{"formula": "hydroxylated anatase TiO2(001), with 4.7 terminal OH per nm²", "case": "Al atom (in C2H6Al; bonded to 2 C, and to 2 O of the surface) of the adsorbed product of the step O-H* + AlMe3 → O-AlMe2* + CH4, coverage 0.78 per nm²", "xc": "HSE06 ΔSCF on r2SCAN+rVV10 geometries", "remark": "not checked against measurements; the real surface's full reconstruction is left out; the product may have lower forms", "core-level Al 2p3/2 binding-energy shift (relative to Al bonded to 3 C in gaseous AlMe3) [eV]": -1.20}
{"formula": "Al2O3 (amorphous, bare surface)", "case": "surface Al atom (bonded to 3 O, and to O of the adsorbate; 0.1 Å below the adsorbate-free surface's top heavy atom) beside reacted acetic acid (split into C2H3O2 (on Al) and H (on O)), coverage 0.90 per nm²", "xc": "r2SCAN ΔSCF on r2SCAN+rVV10 geometries", "remark": "one small patch, and a learned potential made the glass; other products may be lower", "core-level Al 2p3/2 binding-energy shift (relative to the substrate's own line) [eV]": -0.20, "initial-state part of the Al 2p3/2 shift (relative to the substrate's own line) [eV]": -0.55, "final-state (screening) part of the Al 2p3/2 shift (relative to the substrate's own line) [eV]": 0.35}
{"formula": "AlN(0001), with three F for every four top Al atoms", "case": "surface Al atom (bonded to 3 N, and to F of the adsorbate; 1.7 Å below the adsorbate-free surface's top heavy atom) beside reacted CF2 (split into C (on Al and N) and 2 × F (on Al)), coverage 1.00 per nm²", "xc": "HSE06 ΔSCF on r2SCAN+rVV10 geometries", "remark": "its lab check passed, but had no case like this; the slab has an unscreened polarization field; the slab's own field lowers the top's lines by roughly 0.55 eV against the substrate's; other products may be lower", "core-level Al 2p3/2 binding-energy shift (relative to the substrate's own line) [eV]": -0.06}
{"formula": "uncovered (110) face of tungsten", "case": "Al atom (bonded to 3 C, and to 3 W of the surface) of intact adsorbed AlMe3, coverage 0.88 per nm²", "xc": "r2SCAN ΔSCF on r2SCAN+rVV10 geometries", "remark": "not checked against measurements; at best metastable, as a reacted form is lower", "core-level Al 2p3/2 binding-energy shift (relative to Al bonded to 3 C in gaseous AlMe3, after adding the adsorbate-free surface's work function) [eV]": -2.26, "initial-state part of the Al 2p3/2 shift (relative to Al bonded to 3 C in gaseous AlMe3, after adding the adsorbate-free surface's work function) [eV]": 0.79, "final-state (screening) part of the Al 2p3/2 shift (relative to Al bonded to 3 C in gaseous AlMe3, after adding the adsorbate-free surface's work function) [eV]": -3.05}